{"compound": "Si in place of one Al atom in the top plane of the Al/Sc-terminated Al3Sc(111) surface", "method": "BEEF-vdW on rescaled rev-vdW-DF2 geometries", "remark": "the same calculation in rev-vdW-DF2 missed its lab check on pure metals", "substitution energy (Si taken from solid Si, Al returned to solid Al) [eV]": -0.15, "segregation energy (from the like site 4.9 Å deep, negative if this site is favored) [eV]": -0.31}
{"compound": "zinc blende SiGe", "system": "interstitial germanium, atomically ordered alloy, net magnetization 1 μB/cell (q = +1), 0 μB/cell (q = 0), metastable structure at q = +1", "method": "r²SCAN", "remark": "one charge is never the lowest (negative U); the same atoms are lower as another defect; one charge would lose its carrier to a band; this method missed its lab check", "transition level above valence band (+1/0) [eV]": -0.02, "transition level below conduction band (+1/0) [eV]": 0.79}
{"compound": "bilayer of H-MoSTe (S-Mo-Te from the bottom) on WSe2 midway between AbA BcB and AbA CaC stacking", "system": "atomic planes listed from the bottom, A/B/C for anions, layers strained to share one in-plane unit cell", "method": "RPA@PBEsol on r²SCAN+rVV10 geometries", "remark": "not checked against measurements; sensitive to the layer spacing, which this method didn't relax", "energy relative to AbA BcB stacking [meV per unit cell]": 19.27}
{"compound": "reaction Ru(EtCp)* + O* → Ru(cyclo[C(CH2CH2)CHCHCHCH])* + OH* on Ru(10-11)", "method": "r²SCAN+rVV10//rev-vdW-DF2", "remark": "the same calculation in rev-vdW-DF2 missed its lab check", "activation barrier from the separately adsorbed reactants [eV]": 1.53}